According to DFT (r2SCAN), an O atom (bonded to 3 In; 2.80 Å from the defect) at an O vacancy with one H 3.7 Å away (charge -1; as H on metal; the missing O was bonded to 2 In and 2 Zn; the metals nearest to the vacant site are Zn at 1.8 Å, In at 2.0 Å, Zn at 2.3 Å, In at 2.7 Å and In at 3.4 Å) in amorphous 5:1:6 indium-gallium-zinc oxide (remark: not checked against measurements; a learned potential made the glass; it may ionize in a larger cell; metals trap two of the electrons, and in HSE06 such forms are almost never as stable as charge +1; without the cell's charged background, about 0.2 eV higher per unit of positive charge; with the core hole its sign may differ) has an O 1s BE shift (initial state only) vs. mean O BE of the defect-free film of -0.33 eV and an O 1s binding energy shift in the initial-state approximation, relative to the same atom without the defect of -0.31 eV.

According to DFT (r2SCAN), an O atom (bonded to 3 In and 1 Ga; 2.64 Å from the defect) at an O vacancy (charge 0; the missing O was bonded to 1 In, 2 Ga and 1 Zn; nearest metals Ga at 1.6 Å, Ga at 1.6 Å, In at 2.2 Å, Zn at 2.4 Å and In at 3.7 Å) in amorphous In-Ga-Zn oxide (In:Ga:Zn = 2:1:1) (remark: not checked against measurements; a learned potential made the glass; with the core hole its sign may differ) has an O 1s BE shift (initial state only) vs. mean O BE of the defect-free film of 0.17 eV and an O 1s binding energy shift in the initial-state approximation, relative to the same atom without the defect of 0.18 eV.

According to DFT (r2SCAN), an O atom (bonded to 1 In, 1 Ga and 1 Zn; 3.39 Å from the defect) at an O vacancy holding one H (charge +1; as H on metal; the missing O was bonded to 3 Ga; nearest metals Ga at 1.8 Å, Ga at 2.0 Å, Ga at 2.5 Å, Ga at 3.4 Å and In at 3.6 Å) in amorphous In-Ga-Zn oxide (In:Ga:Zn = 1:4:1) (remark: not checked against measurements; a learned potential made the glass; without the cell's charged background, about 0.2 eV higher per unit of positive charge; with the core hole its sign may differ) has an O 1s BE shift (initial state only) vs. mean O BE of the defect-free film of -0.21 eV and an O 1s binding energy shift in the initial-state approximation, relative to the same atom without the defect of 0.06 eV.

At the DFT (r2SCAN) level, an O atom (bonded to 1 In, 1 Ga and 1 Zn; 3.52 Å from the defect) at an O vacancy with one H 2.3 Å away (charge -1; as H on metal; the missing O was bonded to 2 In and 1 Ga; the metals nearest to the vacant site are Ga at 1.4 Å, In at 1.8 Å, In at 2.2 Å, Ga at 3.3 Å and Zn at 3.5 Å) in a-InGaZnO$_4$ obtained at a quenching rate of 3 K ps⁻¹ (remark: not checked against measurements; a learned potential made the glass; metals trap two of the electrons, and in HSE06 such forms are almost never as stable as charge +1; without the cell's charged background, about 0.2 eV higher per unit of positive charge; with the core hole its sign may differ) shows an O 1s BE shift (initial state only) vs. mean O BE of the defect-free film of -0.27 eV and an O 1s binding energy shift in the initial-state approximation, relative to the same atom without the defect of 0.05 eV.

According to DFT (r2SCAN), an O atom (bonded to 4 Zn; 2.59 Å from the defect) at an O vacancy holding two H (charge 0; as two H on metals; the missing O was bonded to 4 Zn; nearest metals Zn at 1.7 Å, Zn at 2.0 Å, Zn at 2.1 Å, Zn at 2.6 Å and In at 3.1 Å) in a-In-Zn-O (cation ratio In:Zn = 1:5) (remark: not checked against measurements; a learned potential made the glass; with the core hole its sign may differ) has an O 1s BE shift (initial state only) vs. mean O BE of the defect-free film of 0.38 eV and an O 1s binding energy shift in the initial-state approximation, relative to the same atom without the defect of 0.05 eV.

At the DFT (r2SCAN) level, an O atom (bonded to 2 In and 1 Zn; 3.89 Å from the defect) at two interstitial H from a split H2 (charge 0; as one H on metal and a hydroxyl; the metals nearest to either H are In at 1.9 Å, Zn at 2.4 Å, Zn at 2.4 Å, Zn at 2.5 Å and Zn at 2.5 Å) in amorphous 2:1:2 indium-gallium-zinc oxide (remark: not checked against measurements; a learned potential made the glass; with the core hole its sign may differ) shows an O 1s BE shift (initial state only) vs. mean O BE of the defect-free film of -0.46 eV and an O 1s binding energy shift in the initial-state approximation, relative to the same atom without the defect of 0.09 eV.

According to DFT (r2SCAN), an O atom (bonded to 4 Zn; 3.41 Å from the defect) at an O vacancy (charge 0; the missing O was bonded to 2 In and 2 Zn; nearest metals Zn at 1.7 Å, In at 2.1 Å, In at 2.1 Å, Zn at 2.7 Å and Zn at 3.3 Å) in amorphous In-Zn oxide (In:Zn = 1:2) (remark: not checked against measurements; a learned potential made the glass; it may ionize in a larger cell; with the core hole its sign may differ) has an O 1s BE shift (initial state only) vs. mean O BE of the defect-free film of -0.18 eV and an O 1s binding energy shift in the initial-state approximation, relative to the same atom without the defect of 0.00 eV.

According to DFT (r2SCAN), an O atom (neighbours Zn at 1.86 Å (which has 3 O), Ga at 1.90 Å (4 O), Ga at 1.90 Å (4 O); 3.92 Å from the defect) at an O vacancy (charge +2; the missing O was bonded to 2 Ga and 1 Zn; nearest metals Ga at 2.0 Å, Ga at 2.3 Å, Zn at 2.5 Å, Ga at 3.1 Å and Ga at 3.4 Å) in amorphous Ga-Zn oxide (Ga:Zn = 2:1) (remark: not checked against measurements; a learned potential made the glass; includes a lasting rearrangement of the glass; without the cell's charged background, about 0.2 eV higher per unit of positive charge; with the core hole its sign may differ) has an O 1s BE shift (initial state only) vs. mean O BE of the defect-free film of 0.70 eV and an O 1s binding energy shift in the initial-state approximation, relative to the same atom without the defect of 1.15 eV.